First-principles data

According to rev-vdW-DF2, AlHCp adsorbed on Al/Cu-terminated θ-CuAl2(101) (remark: some starts fell apart, so it may be short-lived) has a nearest surface Cu distance from adsorbate Al of 2.42 Å, a nearest-neighbour distance from adsorbate Al to surface Al of 2.81 Å, a nearest surface Al distance from adsorbate H of 1.76 Å, a longest intra-adsorbate Al-C bond length of 2.35 Å, a d<sub>max</sub>(C-C) within the adsorbate of 1.43 Å and a r(Al–H) within the adsorbate of 1.75 Å.